{"compound": "Rb2GaScO4", "space_group": "P2/m, monoclinic", "method": "r²SCAN+D3(BJ)", "conduction-band effective mass [m₀]": 0.37}
{"compound": "NaLi2TaO4", "space_group": "C2/m, monoclinic", "method": "v2-sregTM", "remark": "doubtful", "conduction-band effective mass [m₀]": 1.06}